Simulation summary

When the (101) surface of CaCu8As4 [I4/m] (7.1 Å film) is calculated with r2SCAN, the work function φ is 4.72 eV.
When tetragonal ZrCd (101) [P4/nmm] (8.7 Å film) is calculated with HSE06, the computed VBM–CBM gap is 0.00 eV.
When a freestanding sheet of monoclinic TaW₂S₆ [Cm] (2 layers) is calculated with r2SCAN+D3(BJ), the avg. NN distance rNN is 2.411 Å, the out-of-plane distance between the outermost atoms is 9.209 Å and the average interlayer spacing is 6.082 Å.
When hexagonal Y₂RuFe₃ [P6₃/mmc] is calculated with PBEsol, the polycrystalline shear wave velocity is 2.329 km s⁻¹ and the elastic Debye temperature θD is 311.6 K.
When tetragonal Sc₃GeN [P4/mbm] is calculated with PET-MAD-S 1.6 (machine-learned potential), the K0 is 114 GPa.
When trigonal InAl₂P₂Sb (112̄0) [P3m1] (4.1 Å film) is calculated with PBEsol, the electron affinity is 3.77 eV.
When tetragonal ordered Ga₂SiSe₀.₅S₀.₅ [I4̄] is calculated with PBEsol, the polycrystalline shear wave velocity is 2.892 km s⁻¹ and the elastic Debye temperature θD is 339.6 K.
When a neutral boron vacancy defect (Vac_B) (3-fold site) in orthorhombic TiCo₂B₄ [Immm] (35-atom cell, from the pure elements) is calculated with MS-B86bl (remark: doubtful: it includes the strain energy of another functional's geometry), the formation energy E_f is 2.49 eV.
When a neutral Ge vacancy (site 2 of 3) in Ir5Ge7 [I4mm] (36-atom cell, Ge-rich) is calculated with HSE06 (remark: doubtful: it includes the strain energy of another functional's geometry), the formation energy E_f is 2.41 eV.
When a ruthenium atom occupying a vanadium lattice site (Ru_V) in orthorhombic NbVO₅ [Pnma] (1 in 4) is calculated with vdW-DF-cx, the net magnetic moment of the simulation cell (spin only) is 0.991 μB and the largest local spin magnetic moment μ_spin is 0.488 μB.
We ran LDA on the (001) surface of GaMoO4F [P4/nmm] (8.0 Å film) and found that its computed VBM–CBM gap is 2.96 eV.
When monoclinic Au₂Ag₈Zn (110) [C2/m] (7.8 Å film) is calculated with HSE06, the computed VBM–CBM gap is 0.00 eV.